First-principles data

Formula, Symmetry, Theory, Electron occupation of the 3p subshell per potassium atom, Occupied K 3p band centre relative to EF [eV], Electron occupation of the 4d subshell per silver atom, Occupied Ag 4d band centre relative to EF [eV], Electron occupation of the 4d subshell per zirconium atom, Electron occupation of the 5s subshell per tellurium atom
KAgZrTeSe₂, P2₁/m, r2SCAN+rVV10, 6.0, -14.65, 9.8, -4.97, 2.7, 1.8